Simulation summary

ordered Cd₀.₅Hg₀.₅S (I4̄2d), +0.5% biaxial strain in the (100) plane by r2SCAN+D4 → theoretical band gap 0.6 eV